Calculated properties

Q: What does r2SCAN+rVV10 give for RbLuZnSe3 (Cmcm)?
A: The modulus of elasticity in shear is 20 GPa and the Young modulus is 49 GPa.

Task: estimate the r²SCAN result for BiPd2Te3 (P-3m1).
Answer: modulus of elasticity in shear 21 GPa and Young modulus 56 GPa

Q: What does r²SCAN give for AgPd2Se3 (P-3m1)?
A: The modulus of elasticity in shear is 19 GPa and the Young modulus is 52 GPa.

Task: estimate the r2SCAN+rVV10 result for Bi7PtSb24Se48 (P1).
Answer: modulus of elasticity in shear 9 GPa and Young modulus 25 GPa

Task: estimate the r²SCAN result for Mn4FeCo3 (Immm).
Answer: modulus of elasticity in shear 94 GPa and Young modulus 232 GPa

Task: estimate the r2SCAN+rVV10 result for InVO4 (Cmcm).
Answer: modulus of elasticity in shear 45 GPa and Young modulus 116 GPa

Q: What does r2SCAN+rVV10 give for LaSnO (P4/nmm)?
A: The modulus of elasticity in shear is 30 GPa and the Young modulus is 79 GPa.

Task: estimate the r²SCAN result for Cd15RhO8Te8 (C2).
Answer: modulus of elasticity in shear 15 GPa and Young modulus 41 GPa

Task: estimate the r2SCAN+rVV10 result for hexagonal close-packed Zn.
Answer: modulus of elasticity in shear 49 GPa and Young modulus 123 GPa
Measurements on it find a shear modulus of 43 GPa (293 K) and a Young's modulus of 105 GPa (hcp).

Task: estimate the r²SCAN result for TaNi7 (P-6m2).
Answer: modulus of elasticity in shear 84 GPa and Young modulus 225 GPa

Task: estimate the r²SCAN result for Mg2RuZn3 (R-3m).
Answer: modulus of elasticity in shear 49 GPa and Young modulus 127 GPa

Q: What does r2SCAN+D4 give for Nb3WSe8 (Cm)?
A: The modulus of elasticity in shear is 27 GPa and the Young modulus is 68 GPa.